r2SCAN on HSE06 geometries gives a native O interstitial (O_i) in monoclinic InGaZnO4 in #10 (Ga and Zn ordered in rows, charge +1, spin 1/2, about Cs symmetry, nucleus: In with 6 O at 2.12 to 2.31 Å, 2.31 Å from the atom with the most spin) (remark: the state is in doubt; the isotropic part lacks core polarization) an A_iso(¹¹⁵In) of -21.7 MHz and a ¹¹⁵In anisotropic HF coupling A_aniso (A∥ = A_iso + 2A_aniso) of -0.81 MHz.
transition-state theory on HSE06-D3(BJ)//r2SCAN+rVV10 gives the reaction Mo(cht)(CO)3 → Mo(cht)(CO)2* + CO (Mo(cht)(CO)3 = tricarbonyl(cycloheptatriene)molybdenum) on amorphous SiO2 with 4.1 OH per nm² (1.45 nm² cell, gas at 10 Pa) (remark: r2SCAN+rVV10 missed its lab check on sticking probabilities; one patch of a glass that a learned potential made; the slab has a lower form) an activation energy of the reaction from the adsorbed state, from the local Arrhenius slope at 250 °C of 1.81 eV, a log10 of the first-order rate constant for reaction of the adsorbed species, in s⁻¹, at 250 °C of -3.4, a log10 of the reverse rate constant in s⁻¹ at 250 °C of 9.9 and a log10 of the reaction probability at 250 °C of -11.4.